With LAK, we obtain for cubic CaTl3 in No. 221 (after r2SCAN structural relaxation) a ⟨v_F⟩ of 11.0 ×10⁵ m/s.